DFT results

amorphous Ga-Zn oxide (Ga:Zn = 1:5), O atom (bonded to 4 Zn; 2.77 Å from the defect) at an O vacancy holding one H (charge +1; as H on metal; the missing O was bonded to 1 Ga and 2 Zn; nearest metals Ga at 1.9 Å, Zn at 2.0 Å, Zn at 2.6 Å, Zn at 2.8 Å and Zn at 2.9 Å) / r²SCAN (remark: such values missed their lab check; a learned potential made the glass; includes a lasting rearrangement of the glass) / C_Q(¹⁷O): -2.05 MHz / EFG asymmetry parameter η: 0.88
gas-phase reaction ZrF3 → ZrF2 + F / PBE0-D3(BJ) / length of the Zr-F bond to the dissociating ligand before dissociation: 1.900 Å / overall Wiberg-Mayer bond order between the leaving ligand and the rest of the complex: 0.84 / k_rel (relaxed force constant) of the bond undergoing dissociation: 390 N/m / sum of Bader atomic charges over the leaving ligand in the reactant: -0.72 e / D_e (frozen fragment geometries): 666 kJ mol⁻¹
SiICH2CHCH2* → CH2CHCH2* + SiI* on Si-terminated RhSi(011) (MnP-type, b < a < c) / r2SCAN+rVV10//rev-vdW-DF2 (remark: not checked against measurements) / reaction energy for separately adsorbed reactants and products: 0.33 eV
bare Ru(0001) surface, reaction [C5H7O2]* + Ru(chd)(CO)3 → [C5H7O2]Ru(chd)(CO)2* + CO (Ru(chd)(CO)3 = tricarbonyl(1,3-cyclohexadiene)ruthenium) at a full inhibitor layer of acetylacetone (enol) (bound by Hacac → C5H7O2* + ½ H2; 2.5 per nm²), supercell area of 1.57 nm² / rev-vdW-DF2//r2SCAN+rVV10 (remark: not checked against measurements; an unconfirmed saddle) / E_TS relative to the separated reactants: 1.22 eV / surface reaction barrier starting from the adsorbed state: 1.89 eV
Fe(CO)5 adsorbed on the α-cristobalite SiO2 (101) surface (4.9 single silanols nm⁻²), non-dissociative adsorption, θ = 0.61 nm⁻² / r2SCAN+rVV10 / net charge of the adsorbed species by Bader partitioning: -0.01 e / VL shift upon adsorption: -0.02 eV
clean (0001) face of α-phase Al2O3, band of the skeletal bend at Al bonded to six O (mixed with the Hf-O stretch of O bonded to three Al and Hf; antisymmetric Al-O stretch of O bonded to three Al and Hf; one mode per cell) at the reacting site after the step HfCl4 → HfCl3* + Cl*, simulation cell of 1.4 nm² / r2SCAN+rVV10 (remark: not checked against measurements; the product may have lower forms) / absolute IR intensity A per cell (E-field perpendicular to the surface): 75 km/mol
Al(N(CH3)2)2(acac) on Al/Ni-terminated NiAl(110), acac: acetylacetonate / rev-vdW-DF2 (remark: this method missed its lab check) / adsorption energy, with more negative values meaning stronger binding: -2.07 eV / ΔE_f (vs. Al(s), CH4(g), H2O(g), NH3(g), H2(g)): 4.73 eV
amorphous InGaZnO4 of low density (5.24 g/cm³), O atom (bonded to 2 In and 2 Ga at 1.86 to 2.33 Å), defect-free, quenched sample 1 / r²SCAN (remark: such values missed their lab check; a learned potential made the glass) / C_Q(¹⁷O): -4.02 MHz / EFG asymmetry parameter η: 0.66
the gas-phase oxidative addition MoCp2 + CH4 → MoH(CH3)Cp2 / PBE0-D3(BJ)//ωB97X-D3(BJ) (remark: the same calculation in ωB97M-V missed its lab check on transition metals' reaction enthalpies) / ΔH of reaction at 298 K: -14.7 kJ mol⁻¹
gaseous AlMe2(SiH3), name: dimethyl(silyl)aluminium / ωB97M-V without VV10//ωB97X-D3(BJ) (remark: not checked against measurements) / static isotropic electronic polarizability α_iso: 13.1 Å^3
e + BH2Br → Br + BH2+ + 2e (dissociative ionization, gas phase) / r2SCAN-D4//ωB97X-D3(BJ) (remark: not checked against measurements) / reaction threshold energy from thermochemistry at 0 K: 13.04 eV
Cl2 adsorbed on Ir(111), with a quarter layer of O in fcc hollows (2×2), coverage 0.98 per nm², reacted: split into 2 × Cl (on Ir), 1 Cl-Cl bond opened / rev-vdW-DF2 (remark: not checked against measurements; other products may be lower) / reactive chemisorption energy, gas-phase reference (negative = exothermic): -2.91 eV